Computed values

Within DFT-PBEsol, Fe5Ni (space group Cmmm) is found to have a magnetic moment of 1.9 μB per atom.
Within DFT-r2SCAN, the (110) face of xenotime-type scandium phosphate (t_film = 9.4 Å) is found to have an ionization energy of 8.2 eV.
The (10-11) face of carbon (C) (space group R-3, #148) (7.1 Å slab, dangling bonds saturated with H) was studied in HSE06@PBE, where its theoretical smallest direct gap equals 5.132 eV. In the lab, bulk C (diamond, Fd-3m) shows a smallest direct gap of 7.0 eV (approximate, optical spectrum threshold).
Pd(Ru) in RuCoNiAl3 (space group P3m1, #156) (doped with 25% palladium) was studied in DFT-PBE, where its density of states within about 0.4 eV of the Fermi level equals 0.487 states/eV per atom.
Within DFT-PBEsol, neutral Se(Hg) (next to 3 S and 1 Se) in Hg2Zn2S3Se (space group P3m1, #156) (32-site supercell, all Δμ = 0 relative to the elemental phases) (remark: doubtful) is found to have a formation energy of 2.2 eV.
zinc-blende Si0.5Ge0.5 was studied in DFT-r2SCAN, where its density equals 3.895 g/cm³, its mean distance to the nearest neighbour equals 2.407 Å, its mean distance from Si to its 4 nearest neighbours equals 2.407 Å and its mean distance from Ge to its 4 nearest neighbours equals 2.407 Å.
Cr(Mo) in WMoS2Se2 (space group P-6m2, #187) (substitution level 1/4) was studied in LAK (remark: doubtful: it includes the strain energy of another functional's geometry), where its substitution energy equals 1.8 eV.
Within r²SCAN+rVV10, Nb(Ti) in TiSi2O6 (space group C2, #5) (substitution level 1/4) (remark: doubtful: it includes the strain energy of another functional's geometry) is found to have a substitution energy of 3.3 eV.